| Formula | Symmetry | Case | Theory | Surface energy [J/m²] |
|---|---|---|---|---|
| ordered CdSe0.75S0.25(010) surface | #31 | - | r2SCAN+rVV10 | 0.45 |
| Y16Al15SiO48 | P-1 | (011) surface | r²SCAN | 1.54 |
| TaTc(221) surface | #221 | - | r²SCAN | 3.52 |
| ZrVFe(101) surface | #38 | - | r²SCAN | 2.43 |